Simulation summary

r2SCAN+rVV10//rev-vdW-DF2 gives the splitting of surface-bound Si₂H₆ into 2 surface-bound SiH₃ fragments on the (110) face of molybdenum already carrying 4.5 N(CH₃)₂ per square nanometer (1.12 nm² of surface per periodic cell) (remark: the same calculation in rev-vdW-DF2 missed its lab check on clean surfaces' barriers; the layer rearranges into a higher form than its reference, and a lower one may exist; only an estimate, as no saddle converged) a reverse activation barrier from the separately adsorbed products of 3.99 eV.